Simulation summary

the Σ5 (310)[001] symmetric tilt grain boundary in bcc Mo (loaded normal to the GB at 0 K, lateral dimensions fixed, 52-site bicrystal, minimum width 5.2 Å, GB spacing 13 Å, 450 eV cutoff, strain relative to the clean bicrystal length, tension positive) was studied in r2SCAN, where its normal component of stress at 0% extension equals -0.1 GPa, its normal component of stress at 3% extension equals 11.1 GPa, its normal component of stress at 6% extension equals 20.1 GPa, its normal component of stress at 9% extension equals 26.9 GPa, its normal component of stress at 10.5% extension equals 29.7 GPa and its normal component of stress at 11.25% extension equals 30.9 GPa. Within a collision-limit estimate on r²SCAN-D4//PBE0-D3(BJ), the gas-phase reaction ZrH(OMe)3 → Zr(OMe)3 + H (remark: not checked against measurements) is found to have an upper-bound log10 k(p→∞) at 200 °C, with k in s⁻¹ of -15.9, an upper-bound log10 k(p→∞) at 300 °C, with k in s⁻¹ of -10.1 and an upper-bound log10 k(p→∞) at 400 °C, with k in s⁻¹ of -6.0. As substituting for Si at the Σ19 (331)[1-10] symmetric tilt grain boundary in diamond-cubic Si (substituting on the most compressed Si site, charge +1, one solute atom per 0.97 nm²) was studied in r2SCAN (remark: not checked against measurements; no finite-size charge correction), where its energy change on moving the solute from a substitutional site in bulk Si to the segregation site equals -0.15 eV. Rh replacing Al in sapphire (Al2O3) (net magnetization 2 μB (q = +2), 1 μB (q = +1)) was studied in r²SCAN + one-dimensional multiphonon theory with HSE06 coupling (remark: depends on where the coupling is taken; such values missed their lab check badly, and real capture can be far faster), where its hole trapping cross-section at room temperature, direct multiphonon mechanism, trap charge +1 before capture equals 5e-22 cm². a 5-layer stack of WSe2 in AbA CaC BcB AbA BaB stacking (atomic planes listed from the bottom, A/B/C for anions and a/b/c for cations) was studied in optB86b-vdW (remark: not checked against measurements), where its lattice constant (fixed at the monolayer value) equals 3.297 angstrom, its areal binding energy per interlayer interface equals 24.98 meV/Å², its electrostatic potential difference (vacuum above minus vacuum below) equals 152.5 mV and its 2D sheet polarization normal to the plane (positive toward the top) equals 1.350 pC/m. Within HSE06, oxygen interstitial close to the amorphous Al2O3/amorphous InGaZn4O7 interface (7.0 Å into the amorphous InGaZn4O7 from interface 2, bonded to 1 In + 3 Zn at charge +2, bonded to 1 Ga + 2 In + 1 Zn at charge -2) (remark: one site in one model; the defect moves or rebonds away from this site) is found to have a total spin magnetisation in charge state -2 of 0.00 μB, a distance from the O atom to its nearest bonded neighbor, Zn, in the -2 charge state of 1.973 angstrom and an intrinsic atomic orbital (IAO) partial charge of O in charge state -2 of -0.96 e. Within RPBE//r²SCAN+rVV10, the etch step *Ga + *OH + HCl(g) → *Ga-Cl + H2O(g) (HCl turning OH into H2O) on GaN(0001) with OH (θ = 0.75) and H2O (θ = 0.25) coadsorbed on separate surface Ga atoms (1.05 nm^2 surface supercell) (remark: not checked against measurements; a better way to the gas may need less; a higher saddle may lie on the way; other bonds change too; the polar slab has an unscreened field; the saddle covers only a later part of the step; the saddle may be that of another motion; the surface is metastable, as it has a lower form) is found to have an E_a,overall (largest rise from any state to a later one, incl. desorption) of 0.40 eV. Within HSE06 on r²SCAN geometries, a Zn atom (bonded to 5 O; 2.55 Å from the defect) at interstitial H (charge +1; as a hydroxyl; nearest metals Ga at 2.4 Å, Zn at 2.5 Å, Ga at 2.5 Å, Ga at 2.8 Å and In at 2.9 Å) in amorphous In-Ga-Zn oxide (In:Ga:Zn = 2:2:1) (remark: such values missed their lab check; a learned potential made the glass; includes a lasting rearrangement of the glass) is found to have a ⁶⁷Zn NQCC (C_Q) of 15.2 MHz. Within ωB97M-V//ωB97X-D3(BJ), the gas-phase dissociation MoCp2(OH)2 → MoCp2(OH) + OH (remark: not checked against measurements) is found to have a bond cleavage energy at 0 K of 2.87 eV. Within PBE0-D3(BJ), the gas-phase reaction BH3 + HF → BH2F + H2 is found to have a transition-state imaginary wavenumber (magnitude) of 1123 cm⁻¹, an interatomic distance between fluorine and hydrogen in the transition state, for the bond that breaks of 1.132 angstrom, an interatomic distance between boron and hydrogen in the transition state, for the bond that breaks of 1.300 angstrom, a TS H-H distance (new bond) of 1.080 angstrom and a B-F distance of the forming bond at the TS of 1.632 angstrom. Within harmonic transition-state theory on RPBE//rev-vdW-DF2, the elementary step CH3CH2CH2CH3* + * → CH3CH2CH2CH2* + H* on Al3Ti(110) with Al termination (remark: the reactant is unbound in this method, so this means little) is found to have a log10 of the rate constant of the forward reaction in s⁻¹ at 200 °C of -6.3, a log10 of the rate constant of the forward reaction in s⁻¹ at 300 °C of -3.1 and a log10 of the rate constant of the forward reaction in s⁻¹ at 400 °C of -0.8. Within r²SCAN-D4//ωB97X-D3(BJ), the gas-phase ion-pair formation e⁻ + GeCl3(SMe) → GeCl2(SMe)⁺ + Cl⁻ + e⁻ (remark: not checked against measurements) is found to have a thermodynamic threshold (T = 0 K) of 7.82 eV. An interstitial Li atom in α-Si3N4 (space group P31c) was studied in r2SCAN (remark: this charge state isn't settled; may be far off, from a poor partition), where its net atomic charge of Li from Bader analysis, defect charge state -1 equals 0.90 e. Within r²SCAN+rVV10//rev-vdW-DF2, Mo(C6H6)(NH3)_ads → Mo(C6H6)_ads + NH3_ads on Mo2N(001) (β phase, Mo/N surface termination) (remark: the same calculation in rev-vdW-DF2 missed its lab check; close to its periodic image, so may depend on the cell's size) is found to have an E_TS − E_IS, with the adsorbed reactant as initial state of 0.73 eV. water-induced Si–O bond rupture facilitated by aqueous H2SO4 in the organosilicate low-k model compound Si(CH3)3-OSiH3 (with 3 extra water molecules treated explicitly, 1 mol L⁻¹ preassembled etchant, via an associative pathway) was studied in LC-ωPBE-D3(BJ)/SMD//B3LYP-D4 (remark: this method missed its lab check), where its ΔG‡(25 °C, largest rise from reactants or any earlier minimum) equals 91.4 kJ mol⁻¹ and its lg(k/s⁻¹) per bond from Eyring theory at 25 °C and c(preassociated etchant) = 1 mol/L equals -3.2. a polar o-phase (Pca21) HfO2 (010) film with 6 layers of metal ions and vacuum on both sides (unpassivated film, in-plane lattice biaxially strained by -1.5%, c is the polar axis) was studied in r²SCAN on r²SCAN+rVV10 geometries (remark: not checked against measurements), where its surface energy (mean of both faces, relative to the equally strained crystal) equals 2.13 J/m², its total energy minus that of the strain-free bulk P21/c structure equals 656.8 meV per cation, its total energy of the uncleaved crystal at matching strain relative to that of undeformed monoclinic bulk (space group P21/c) equals 89.7 meV per cation and its absolute difference in E_vac between the top and bottom surfaces equals 0.00 eV. a single Mo atom adsorbed at the B step edge (triangular microfacet) of Pt(111) was studied in r²SCAN+rVV10 (remark: the adatom is metastable, as it's lower once it enters or rearranges the surface; the slab's magnetism may be an artefact), where its total-energy difference, adatom at the base of the step minus adatom on the terrace equals -1.137 eV. Within ωB97M-V//ωB97X-D3(BJ), PFBr⁻ formation by electron attachment to gas-phase PF2Br with loss of a neutral fluorine atom (remark: not checked against measurements) is found to have a thermodynamic threshold (T = 0 K) of 3.94 eV. The reaction Ru(EtCp)2 → C14H17Ru* + H* (by C-H scission; Ru(EtCp)2 = bis(ethylcyclopentadienyl)ruthenium) at a full inhibitor layer of trichloro(propyl)silane (bound by Si(nPr)Cl3 → SiC3H7Cl* + 2 Cl*; 1.3 per nm²), less one molecule per cell, on bare (0001) face of ruthenium (A = 1.57 nm², P = 10 Pa) was studied in transition-state theory on r²SCAN+rVV10 (remark: not checked against measurements; assumes that the H is carried off; with estimated vibrations), where its log10 of the net turnover frequency in s⁻¹ at 150 °C, neglecting competing reactions equals 4.2, its log10 of the net turnover frequency in s⁻¹ at 250 °C, neglecting competing reactions equals 4.1 and its log10 of the net turnover frequency in s⁻¹ at 350 °C, neglecting competing reactions equals 4.1. Within r2SCAN, a regular Si-O bond near the interface of nitrided SiO2 on Si(001) (0.9 Å into the amorphous SiO2 from interface 1, total charge 0, reaction: among the atoms of Si-O + H2, a step that breaks H-H and forms Si-H and O-H) (remark: one path at one site in one model; not checked against measurements) is found to have a ΔE = E_final − E_initial of 2.34 eV. Within r2SCAN, a Ga atom (bonded to 5 O; to 4 O without the defect; 3.81 Å from the defect) at an O vacancy holding two H (charge +2; as one H on metal and a hydroxyl; the missing O was bonded to 1 In, 1 Ga and 2 Zn; nearest metals Ga at 1.8 Å, Zn at 2.1 Å, In at 2.3 Å, Zn at 2.5 Å and Zn at 3.3 Å) in amorphous InGaZnO4 generated with a cooling rate of 270 K/ps (remark: such values missed their lab check; a learned potential made the glass) is found to have a C_Q(⁷¹Ga) of -11.6 MHz and an EFG asymmetry parameter η of 0.27. a 5-atom Cu cluster on α-cristobalite SiO2(101) with 4.9 F per nm² (unreacted with the surface) was studied in r²SCAN+rVV10 (remark: this method missed its lab check), where its energy of the heaped or upright form less the flat-lying form equals -0.11 eV. Within PBEsol, wurtzite GaN co-doped with Zn (16.7% of cation sites) and Ta (8.33% of cation sites) (σ = 0, Ga36Zn8Ta4N48 SQS (one configuration), homogeneous P reversal, wurtzite → h-BN-like → inverted wurtzite) (remark: not checked against measurements) is found to have a polarisation switching barrier of 352.2 meV per formula unit, an energy of the polarization-reversed state with respect to the starting state, for a fixed dopant arrangement of 1.2 meV per formula unit and a switched charge density along c divided by two (P_s) of 131.2 μC/cm². Within LAK on r²SCAN geometries, c-Ge (Fd-3m) at a substitutional Bi doping level of 2.0×10²⁰ cm⁻³ (atomic fraction 0.463%) (periodic charge-neutral doping, pristine r2SCAN lattice constants, SOC not included, using the L-valley conduction band edge) (remark: not checked against measurements) is found to have a doping-induced energy shift of the bottom level of the split CB edge manifold of -0.105 eV, a spectral weight of the lowest level formed by splitting of the conduction band edge E_c of 23 %, a ΔE of the second-lowest split CBM level (doped minus undoped) of -0.014 eV and a spectral weight carried by the second-lowest level arising from the conduction-band-edge splitting of 75 %. Within r²SCAN + SOC, LaMgRh (space group Pnma) (DFT-r2SCAN optimised structure, b_0 < a_0 < c_0) is found to have a (ρ₀λ)_a, constant mean free path of 30.8 ×10⁻¹⁶ Ω m², a ρ₀λ product along b (constant mean free path approximation) of 19.3 ×10⁻¹⁶ Ω m², a resistivity–mean free path product for transport along c, constant-λ approximation of 46.4 ×10⁻¹⁶ Ω m² and a resistivity-mean free path product ρλ in the constant-λ approximation (from the orientationally averaged conductivity) of 28.3 ×10⁻¹⁶ Ω m². gaseous ZnCl2(thf) (name: dichloro(tetrahydrofuran)zinc) was studied in ωB97M-V without VV10//ωB97X-D3(BJ), where its dipole moment equals 6.13 D. Within r²SCAN+rVV10, polar orthorhombic (Pca21) ZrO2 with Sc on 12.5% of the cation sites and Nb on 12.5% of the cation sites (stress-free, one quasi-random Zr24Sc4Nb4O64 cell, single domain, axis 1 the long one and 3 along the polarization as counted from fluorite) (remark: not checked against measurements) is found to have an e33 piezoelectric coefficient of -1.71 C/m², an e31 piezoelectric coefficient of -2.28 C/m², an e32 piezoelectric coefficient of -2.13 C/m², an e15 piezoelectric coefficient of -0.38 C/m² and an e24 piezoelectric coefficient of 0.76 C/m². the gas-phase dissociative electron attachment e⁻ + Cu(NH2)(acac) → Cu(acac) + NH2⁻ (acac: acetylacetonato) was studied in r²SCAN-D4//ωB97X-D3(BJ) (remark: not checked against measurements; the double hybrid and the other functionals disagree), where its thermodynamic threshold (T = 0 K) equals 2.21 eV. the aqueous conversion of [Co(C2H4O7P2)(H2O)3]⁻ (octahedral, quintet, ligand bound by 1 alcohol O and 2 phosphoryl O, protonated at phosphoryl O) to [Co(C2H4O7P2)(H2O)4]⁻ (octahedral, singlet, ligand bound by 2 phosphoryl O, protonated at alcohol O) (balanced by liquid water; ligand, in any protonation state: 1-hydroxyethane-1,1-diphosphonate) was studied in ωB97M-V/SMD//B3LYP-D4 with no outer waters (remark: not checked against measurements; a ligand is largely a radical, so the oxidation state is only formal), where its standard Gibbs free energy change at 25 °C equals 39.5 kJ mol⁻¹. Within ωB97M(2)//PBE0-D3(BJ), the gas-phase reaction HfCl3(NMe2) → HfHCl3 + MeN=CH2 (remark: not checked against measurements; the saddle lies below the separated products) is found to have an enthalpy of activation, ΔH‡, at T = 298 K for one step of 189.1 kJ mol⁻¹. Within B2GP-PLYP-D3(BJ)//ωB97X-D3(BJ), the gas-phase ion-pair dissociation e⁻ + RuO2F → RuOF⁺ + O⁻ + e⁻ (remark: not checked against measurements) is found to have a thermodynamic threshold (T = 0 K) of 12.63 eV. The reaction [C6H5N]H* + Hf(NMe2)4 → [C6H5N]Hf(NMe2)3* + HNMe2 (Hf(NMe2)4 = tetrakis(dimethylamido)hafnium) at a full inhibitor layer of aniline (bound by aniline + OH* → C6H6N* + H2O; 3.6 per nm²) on OH-covered wurtzite CoO(0001) (5.7 bridging OH/nm²) as a model for the native oxide on Co (A = 1.40 nm², P = 10 Pa) was studied in transition-state theory on HSE06-D3(BJ)//r²SCAN+rVV10 (remark: not checked against measurements; with estimated vibrations), where its log10 of the net turnover frequency in s⁻¹ at 150 °C, neglecting competing reactions equals -32.8, its log10 of the net turnover frequency in s⁻¹ at 250 °C, neglecting competing reactions equals -28.0 and its log10 of the net turnover frequency in s⁻¹ at 350 °C, neglecting competing reactions equals -24.7.